Simulation summary

HSE run on Hg4ZnS5 in No. 160 finished: calculated smallest direct gap = 0.694 eV
r²SCAN run on Mg2Zn2S3Te in No. 65, on the lattice of Mg2Cd2S3Te finished: calculated band gap = 0.00 eV
N12 run on WSTe in No. 160, -0.5% biaxial strain in the (0001) plane finished: calculated band gap = 0.70 eV
r2SCAN+D3(BJ)-ATM run on LuNbO4 (lutetium niobate) in No. 13 (remark: without LO-TO splitting) finished: ω_max(Γ) = 809 cm^-1
GGA-PBEsol run on BaSrCdSb2 in No. 8 (remark: doubtful) finished: average high-frequency dielectric constant = 12.36, polarization-averaged long-wavelength refractive index = 3.515
SOGGA run on BaCa4Cd in No. 123 finished: electronic DOS in a window of about ±0.4 eV centered on the Fermi energy = 1.156 states/eV per atom
DFT-LDA run on Ta3Nb3Pt2 in Pmm2 finished: formation energy per atom = -0.41 eV/atom
r²SCAN run on R-niobium pentoxide, -2% uniaxial strain along [010] finished: a = 13.04 Å, unit cell dimension b = 3.746 Å, lattice parameter c = 3.989 Å, calculated density = 4.531 g/cm³, average distance from each atom to its closest neighbor = 1.848 Å, minimum first-shell distance around Nb = 1.775 Å; vs experiment: unstrained Nb2O5 (phase not stated): density = 4.47 g/cm³
DFT-LDA run on Ca2Rh3As in R-3m finished: electronic DOS in a window of about ±0.2 eV centered on the Fermi energy = 0.517 states/eV per atom
r²SCAN run on Hf3ZrN4 in No. 65 finished: cell volume per atom = 11.7 Å³/atom
HSE run on NiCoO2 in R-3m finished: cell volume per atom = 9.4 Å³/atom
vdW-DF3-opt1 run on IrCuAl2 in No. 67 finished: cell volume per atom = 13.3 Å³/atom